crystal, symmetry, method, volume [Å³/atom]
CaRuZn, Imma, PBEsol, 18